Calculated properties

compound  case  functional  remark  result
Si-O bond breaking by HF(aq) in SiO2 modeled as a SiF3-OSi(OH)3 cluster  cluster-continuum, 1 added explicit waters, etchant at 1 M, addition–elimination via an adduct  DLPNO-CCSD(T)/CBS//B3LYP-D4 plus ωB97M-V/SMD solvation  this method missed its lab check; no saddle was found, so a constrained structure stands in for it  G(TS3, Si-O breaking) − ΣG(isolated reactants) at 25 °C 36.6 kJ mol⁻¹
aqueous cleavage of the Si-Si bond of SiF-Si at a corner of a ten-atom cage cut from silicon and capped with H, as on a (111) face (a cluster model of silicon) by acid hydrolysis with H3O⁺  with 3 extra explicit water molecules and 1 M etchant, via an associative route  PBE0-D3(BJ)/SMD//B3LYP-D4  this method missed its lab check; in ωB97M-V/SMD it lies below a neighboring minimum, so is no barrier from that side; probably too high, as the hydronium must stay beside the bond  ΔG(separated reactants → TS3) at 25 °C with 2 H transfers in TS3 157.0 kJ mol⁻¹
the aqueous cleavage of the Hf-O bond of HfF3-OSi(OH)3 (a cluster model of a silicate of Hf) by HF2⁻  3 further explicit waters, etchant at 1 mol/L, a path on which the metal first binds the new group  r2SCAN-D4/SMD//B3LYP-D4  this method missed its lab check; in ωB97M-V/SMD it lies below a neighboring minimum, so is no barrier from that side; includes the metal's uptake of water; the metal may hold too few waters; forms with a further bridge, which can be much lower, were left out  Gibbs free energy change at 25 °C from the isolated reactants to the third transition state (transfer of hydrogen) -148.5 kJ mol⁻¹
Si nitride Si-N bond cleavage by H2F3⁻ (Si(NHSiH3)2(NH2)-NHSiH3 cluster, aqueous phase)  with 3 extra explicit water molecules and 1 M etchant, via an associative route  ωB97M-V/SMD//B3LYP-D4  this method missed its lab check  G(TS3, Si-N breaking) − ΣG(isolated reactants) at 25 °C -5.8 kJ mol⁻¹; ΔG of the product complex vs. separated reactants (25 °C) -80.9 kJ mol⁻¹
the aqueous cleavage of the Si-Si bond of Si(SiH3)(OH)2-SiH3 (a cluster model of silicon) by HF2⁻  2 further explicit waters, etchant at 1 mol/L, associative path  ωB97M-V/C-PCM//B3LYP-D4  this method missed its lab check; in ωB97M-V/SMD it lies below a neighboring minimum, so is no barrier from that side  ΔG(separated reactants → TS3) at 25 °C with 3 H transfers in TS3 26.9 kJ mol⁻¹
B(NH2)(OH)–NHB(NH2)2 cluster model of boron nitride with its B–N bond cleaved by HF plus H3O⁺ in aqueous solution  with 3 extra water molecules treated explicitly, 1 mol L⁻¹ preassembled etchant, via an associative pathway  r2SCAN-D4/SMD//B3LYP-D4  this method missed its lab check; no saddle was found, so a constrained structure stands in for it  G(TS3, B-N breaking) − ΣG(isolated reactants) at 25 °C -23.5 kJ mol⁻¹
aqueous hydrolysis of the Si-O bond of Si(OH)2-O in the ring Si(OH)2O(SiH2O) (a cluster model of strained SiO2)  +3 explicit H2O, pure H2O, associative  DLPNO-CCSD(T)/CBS//B3LYP-D4 plus ωB97M-V/SMD solvation  this method missed its lab check; no saddle was found, so a constrained structure stands in for it  G(TS3, Si-O breaking) − ΣG(isolated reactants) at 25 °C 39.2 kJ mol⁻¹
Sn-O bond breaking by HF(aq) in SnO2 modeled as a Sn(OH)3-OSn(OH)3 cluster  6 additional explicit water molecules, 1 M etchant, pathway in which the metal first binds the incoming group  ωB97M-V/SMD//B3LYP-D4  this method missed its lab check; the vibrations don't confirm a saddle; includes the metal's uptake of water; the metal may hold too few waters; forms with a further bridge, which can be much lower, were left out  G(TS3, Sn-O breaking) − ΣG(isolated reactants) at 25 °C -89.1 kJ mol⁻¹
aqueous cleavage of the Si-O bond of Si(OSi(OH)3)F2-OSi(OH)3 (a cluster model of SiO2) by HF2⁻  with 3 extra explicit water molecules and 1 M etchant, via an associative route  ωB97M-V/C-PCM//B3LYP-D4  this method missed its lab check; in ωB97M-V/SMD it lies below a neighboring minimum, so is no barrier from that side  Gibbs free energy change at 25 °C from the isolated reactants to the third transition state (transfer of hydrogen) -5.2 kJ mol⁻¹